{"compound": "amorphous SiBCN network in which 8% of the atoms are hydrogen (simulation cell Si28B24N54C8H10)", "system": "reaction B-N + H2 → B-H + H-N of one molecule with one B-N bond, for one 1.55 Å B–N bond chosen for a low-energy transition state, attacked B bonded to 3 N, leaving N bonded to 2 B and 1 Si at 105° and 118° to that bond", "method": "PBE0-D3(BJ) on r²SCAN+rVV10 geometries", "remark": "the glass is a bond-switching model; this glass's gap and easiest reactions may be those of defects", "calculated E_g (Γ point, unreacted cell without the molecule) [eV]": 4.30, "calculated E_g(Γ) of the cell in the reactant complex [eV]": 4.29, "calculated electronic gap of the cell at k = 0 in the transition state (TS) [eV]": 4.32, "calculated Γ-point electronic gap of the cell in the reaction's final state [eV]": 4.41}